Q: What does DFT-HSE06 give for the B self-interstitial in c-boron nitride (charge 0, spin 1/2, about C2v symmetry, nucleus: B with 1 N at 1.28 Å and 2 B at 1.55 Å, part of the defect, 1.28 Å from the atom with the most spin)?
A: The nuclear quadrupole coupling constant of ¹¹B is 6.56 MHz, the nuclear quadrupole coupling asymmetry η is 0.04, the Voronoi atomic spin population ρ is 0.100 electrons, the integrated s spin density inside the atomic PAW sphere is -0.004 electrons and the PAW-sphere p spin population of the atom is 0.096 electrons.

Q: What does DFT-HSE06 give for a pair made of O substituting for C and B substituting for C in 4H-silicon carbide (4H polytype, charge 0, spin 1/2, on the hexagonal site of C and the quasi-cubic site of C, about Cs symmetry, nucleus: B with 4 Si at 1.89 to 1.96 Å, part of the defect, 3.16 Å from the atom with the most spin)?
A: The nuclear quadrupole coupling constant of ¹¹B is 0.47 MHz, the nuclear quadrupole coupling asymmetry η is 0.76, the Voronoi atomic spin population ρ is 0.005 electrons and the PAW-sphere p spin population of the atom is 0.001 electrons.

Task: estimate the DFT-HSE06 result for B on Ga's site next to B on Ga's site in wurtzite GaN in P63mc (charge +1, spin 1/2, about C1 symmetry, nucleus: B with 3 N at 1.52 to 1.53 Å, part of the defect, 2.92 Å from the atom with the most spin).
Answer: nuclear quadrupole coupling constant of ¹¹B 3.64 MHz, nuclear quadrupole coupling asymmetry η 0.02, Voronoi atomic spin population ρ 0.002 electrons and PAW-sphere p spin population of the atom -0.003 electrons

Q: What does r2SCAN on HSE06 geometries give for a pair made of P substituting for Si and B substituting for Si in beta-silicon nitride in P6_3/m, #176 (charge +1, spin 1/2, about C1 symmetry, nucleus: B with 4 N at 1.56 to 1.71 Å, part of the defect, 1.71 Å from the atom with the most spin) (remark: the sign means little, as η is near 1)?
A: The nuclear quadrupole coupling constant of ¹¹B is -1.01 MHz.

Task: estimate the r2SCAN on HSE06 geometries result for interstitial B in monoclinic HfO2 in P21/c (charge +2, spin 1/2, about C1 symmetry, nucleus: B with 3 O at 1.44 to 1.48 Å and 3 Hf at 2.60 to 2.71 Å, part of the defect and with the most spin) (remark: this charge is never the stable one; the sign means little, as η is near 1).
Answer: nuclear quadrupole coupling constant of ¹¹B -0.29 MHz

Q: What does DFT-HSE06 give for B on Si's site next to Ga on Si's site in alpha-quartz SiO2 in P3221 (charge -1, spin 1/2, about C1 symmetry, nucleus: B with 4 O at 1.43 to 1.53 Å, part of the defect, 1.53 Å from the atom with the most spin)?
A: The nuclear quadrupole coupling constant of ¹¹B is 0.98 MHz, the nuclear quadrupole coupling asymmetry η is 0.32, the Voronoi atomic spin population ρ is -0.014 electrons, the integrated s spin density inside the atomic PAW sphere is -0.004 electrons and the PAW-sphere p spin population of the atom is -0.013 electrons.

Q: What does DFT-HSE06 give for a pair made of interstitial Mn and a substitutional B dopant in diamond cubic silicon in Fd-3m, #227 (charge 0, spin 2, about Cs symmetry, nucleus: B with 4 Si at 2.08 to 2.15 Å and 1 Mn at 2.25 Å, part of the defect, 2.25 Å from the atom with the most spin)?
A: The nuclear quadrupole coupling constant of ¹¹B is -0.55 MHz, the nuclear quadrupole coupling asymmetry η is 0.25, the Voronoi atomic spin population ρ is 0.043 electrons, the integrated s spin density inside the atomic PAW sphere is -0.004 electrons and the PAW-sphere p spin population of the atom is 0.017 electrons.